Q: What does rev-vdW-DF2 give for the reaction CH3N* → CH3* + N* on Si/Ti-terminated Ti5Si3(0001) (remark: not checked against measurements; the program warned about an electronic state)?
A: The ΔrE for separately adsorbed species is -1.34 eV.

Task: estimate the HSE06 on r²SCAN geometries result for an O atom (bonded to 1 In, 1 Ga and 2 Zn; to 2 Ga and 3 Zn without the defect; 2.97 Å from the defect) at interstitial H (charge +1; as a hydroxyl; nearest metals In at 2.5 Å, Zn at 2.6 Å, In at 2.6 Å, Zn at 2.7 Å and Ga at 2.9 Å) in low-density amorphous InGaZnO4 (5.53 g/cm³) (remark: such values missed their lab check; a learned potential made the glass; includes a lasting rearrangement of the glass).
Answer: C_Q(¹⁷O) -3.38 MHz

Task: estimate the RPBE//r²SCAN+rVV10 result for the reaction Al* + 3 Hacnac(g) → Al vacancy holding 3 H + Al(acnac)3(g) (acnac = 4-iminopent-2-en-2-olate) at a top Al atom (originally bonded to 3 O) on α-Al2O3 (0001), clean surface (1.37 nm² cell) (remark: r2SCAN+rVV10 missed its lab check on which materials etch).
Answer: overall energy of reaction per atom etched -1.29 eV

Task: estimate the optB88-vdW//r²SCAN+rVV10 result for the reaction C6H6N* + H2O → aniline + OH* at a full inhibitor layer of aniline (bound by aniline + OH* → C6H6N* + H2O; 2.7 per nm²) on a-TiO2 slab with 4.1 surface OH per nm² (1.46 nm² cell) (remark: r2SCAN+rVV10 missed its lab check on layers' densities and losses; a lower path may exist; one patch of a glass that a learned potential made).
Answer: activation barrier from the adsorbed state 0.52 eV and energy of the transition state with respect to the separated reactants -0.16 eV

Q: What does r2SCAN give for HfO2 in the monoclinic P21/c phase, Al substituting on 6.25% of cation sites and F on 3.12% of anion sites (stress-free, one quasi-random Hf30Al2O62F2 cell) (remark: not checked against measurements)?
A: The energy above the polar orthorhombic phase (Pca2_1) is -61.0 meV per formula unit.

Q: What does r2SCAN give for the H_i defect in c-BN (in its lowest form at each charge) (remark: not checked against measurements)?
A: The lowest principal value of the defect elastic dipole, q = +1, Fermi energy at the valence-band maximum (expansion positive) is 3.5 eV, the P2 (principal elastic dipole components ordered P1 ≤ P2 ≤ P3, positive = expansive), q = +1, EF = E_VBM is 5.4 eV and the highest principal component of the elastic dipole tensor, P_max (charge state +1, Fermi level at the valence band maximum, positive for expansion of the host) is 22.1 eV.

Task: estimate the PBE0-D3(BJ)/SMD//B3LYP-D4 result for F⁻-mediated splitting of SiF3-OSi(OSiH3)3 (SiO2 model cluster) at its Si–O bond under aqueous conditions (3 further explicit waters, etchant at 1 mol/L, associative path) (remark: this method missed its lab check).
Answer: free energy of the pre-reaction complex with respect to the isolated reactants at 25 °C 39.5 kJ mol⁻¹, G(first intermediate, adduct) − G(separated reactants) at 25 °C -29.8 kJ mol⁻¹, free energy of the second transition state (formation of the Si–O bond) relative to the isolated reactants at 25 °C -10.7 kJ mol⁻¹, Gibbs free energy of the second intermediate (adduct) relative to the separated reactants at 25 °C -27.0 kJ mol⁻¹, Gibbs free energy change at 25 °C from the separated reactants to the third transition state (3 H transfers) 5.2 kJ mol⁻¹ and Gibbs energy of the third reaction intermediate (adduct) minus the summed Gibbs energies of the individual reactants at 25 °C 0.0 kJ mol⁻¹

Q: What does ωB97M-V//ωB97X-D3(BJ) give for the gas-phase oxidative addition Ir(CH2CHCH2)(CO)3 + H2O → IrH(CH2CHCH2)(OH)(CO)3 (remark: this method missed its lab check on transition metals' reaction enthalpies)?
A: The 298 K reaction enthalpy is 89.8 kJ mol⁻¹, the ΔG of reaction at 100 °C and 1 bar is 141.4 kJ mol⁻¹, the ΔG of reaction at 200 °C and 1 bar is 155.4 kJ mol⁻¹, the ΔG of reaction at 300 °C and 1 bar is 169.2 kJ mol⁻¹ and the ΔG of reaction at 400 °C and 1 bar is 182.9 kJ mol⁻¹.